DFT results

cadmoselite (CdSe), +2.4% uniaxial deformation along [1-100] / DFT-HSE06 / CBM effective mass 0.11 m_e [observed: unstrained CdSe (P63mc): electron mass = 0.13 m_e (mean value)]
CO2 (Pbcn) / HSE06+D3 / CBM effective mass 0.71 m_e
BaPb2Te3 (P-3m1, No. 164), biaxially strained by -1% in the (0001) plane / GLLB-SC / CBM effective mass 0.22 m_e
TlVF8 (Amm2, No. 38), +1% uniaxial deformation along [001] / BEEF-vdW / CBM effective mass 0.56 m_e
Ge2H6O2S (Cmcm, No. 63) / MGGAC / CBM effective mass 0.80 m_e
C10H8Br2Cl2P2Pt (P-1, No. 2) / r2SCAN+D3(BJ) (remark: doubtful) / CBM effective mass 1.10 m_e
NaSrHfNbO6 (F-43m, No. 216), +3% biaxial strain parallel to (001), zero out-of-plane strain / DFT-PBEsol / CBM effective mass 0.51 m_e
Ag2ZnSiS4 (Pc, No. 7), +0.5% uniaxial deformation along [001] / DFT-r2SCAN / CBM effective mass 0.22 m_e
As2SSe2 (R-3m, No. 166), +1.2% uniaxial deformation along [11-20] / LAK / CBM effective mass 0.18 m_e
C4O2Se4 (P2_1/c, No. 14), biaxially strained by +1.5% in the (010) plane / HSE06+D3 / CBM effective mass 2.30 m_e
SnGe3O8 (C2/m) / DFT-r2SCAN / CBM effective mass 0.24 m_e
Y2ZnSnN4 (Pm, No. 6) / HSE12s / CBM effective mass 0.17 m_e